Calculated properties

| Compound | Space group | System | Theory | Remark | Result |
|---|---|---|---|---|---|
| SrAuAs(11-20) surface | P-6m2 | d_slab = 8.8 Å | r2SCAN meta-GGA | - | E_surf 0.80 J/m² |
| Rb2Ti6O13 | C2/m | neutral O vacancy (site 3 of 7), 42-atom cell, from the pure elements | DFT (PBEsol) | - | formation enthalpy 5.73 eV |
| TiPd8 | I4/mmm | (001) surface, 7.7 Å film | HSE06 hybrid DFT | doubtful: it includes the strain energy of another functional's geometry | E_surf 1.55 J/m² |
| Y2Ga4ScAlN8 | Amm2 | - | DFT (PBEsol) | - | computed bandgap 1.45 eV |
| Ba3InS4Cl | I4/mcm | neutral antisite Cl on the S sublattice, 36-atom supercell | RS-DDH | - | computed maximum gap around the Fermi energy 2.260 eV; computed E_gap (HOMO-LUMO) 1.597 eV; net spin magnetic moment per cell 1 μB; highest spin moment of any atom 0.200 μB |
| Mg2Rh6C | Fm-3m | (111) surface, 4.5 Å film | r2SCAN+D3(BJ) | - | DOS within ~0.2 eV of EF 1.182 states/eV per atom |
| Cu2HfS3 | P21/m | - | DFT (PBEsol) | - | bulk modulus 59 GPa |
| Pd3In2Sb | Cmcm | (110) surface, 12.2 Å film | DFT-LDA | - | DOS within ~0.2 eV of EF 0.487 states/eV per atom |